DFT results

## cobalt nickel silicide Co7NiSi16 (space group Fm-3m), (110)-oriented surface, terminated by Co3NiSi8 over Co4Si8
r2SCAN results
workfunction: 5.07 eV

## titanium tantalum carbide TiTaC2 (space group R-3m), (10-14)-oriented surface, terminated by TiTaC2 over TiTaC2
r2SCAN results
workfunction: 3.75 eV

## Fe3Ir8 intermetallic (space group C2/m), (113)-oriented surface, terminated by Fe3Ir8 over Fe3Ir8
r2SCAN results
workfunction: 5.22 eV

## La5NiPb3 intermetallic (space group P63/mcm), (0001)-oriented surface, terminated by La (out of La2Ni) over La3Pb3
r2SCAN results
workfunction: 2.50 eV

## monoclinic NiCo2Se4, (001)-oriented surface, terminated by half a plane of Se over half a plane of Ni, half a plane of Se and Co
r2SCAN results
workfunction: 5.23 eV

## NbReSi (space group Ima2), (110) surface, ending in Re over Nb and ReSi
r2SCAN results
workfunction: 4.22 eV

## Zr3ZnIn2 intermetallic (space group P4/mmm), (100)-oriented surface, terminated by 3 Zr over ZnIn2
r2SCAN results
workfunction: 3.25 eV

## calcium zinc silicide Ca2ZnSi3 (space group Fmmm), (111)-oriented surface, terminated by ZnSi over 2 Ca
r2SCAN results
workfunction: 3.74 eV

## BaLaRh4 intermetallic (space group F-43m), (111)-oriented surface, terminated by Rh over La
r2SCAN results
workfunction: 2.94 eV

## ZrRhP (space group Pnma), (001) surface, ending in Rh over P
r2SCAN results
workfunction: 3.93 eV

## Zr4CN (space group Imma), (101) surface, ending in half a plane of C over 4 Zr
r2SCAN results
workfunction: 4.43 eV

## silver palladium gallium oxide AgPdGaO4 (space group Imma), (101)-oriented surface, terminated by half a plane of Ga over Ag
r2SCAN results
workfunction: 5.20 eV

## Mg5In5Ga2 intermetallic (space group C2/m), (001)-oriented surface, terminated by MgIn2 over Mg2In
r2SCAN results
workfunction: 4.03 eV

## ordered Ag2Te0.5S2.5 (space group I4/m), (101)-oriented surface, terminated by Ag over S, Ag, S and Te
r2SCAN results
workfunction: 5.23 eV

## HfTaFe4 intermetallic (space group F-43m), (111)-oriented surface, terminated by Hf over Fe
r2SCAN results
workfunction: 3.76 eV

## MgV6O15 (space group Cm), (100) surface, ending in O over Mg
r2SCAN results
workfunction: 5.66 eV

## Nb3Bi intermetallic (space group Pm-3n), (100)-oriented surface, terminated by Nb over Nb2Bi
r2SCAN results
workfunction: 3.59 eV

## Mg4ZrAg intermetallic (space group P4/mmm), (001)-oriented surface, terminated by Mg over Zr
r2SCAN results
workfunction: 3.07 eV

## iron niobium sulfide FeNb3S6 (space group P6322), (0001)-oriented surface, terminated by Fe over 3 S
r2SCAN results
workfunction: 3.10 eV

## InAs2Se6 (space group C2/c), (001)-oriented surface, terminated by AsSe over Se
r2SCAN+rVV10 results
workfunction: 5.56 eV

## niobium copper silicide Nb4CuSi (space group P4/mcc), (001)-oriented surface, terminated by 4 Nb over CuSi
r2SCAN results
workfunction: 4.06 eV

## Sc4SiSe3 (space group I4/mmm), (001) surface, ending in Sc over 2 Se
r2SCAN results
workfunction: 2.99 eV

## ZrMn6Sn6 (space group P6/mmm), (10-10) surface, ending in 2 Sn over 4 Mn
r2SCAN results
workfunction: 4.41 eV

## barium nickel silicide BaNi2Si (space group Pmmn), (011)-oriented surface, terminated by Ba over Ni
r2SCAN results
workfunction: 2.56 eV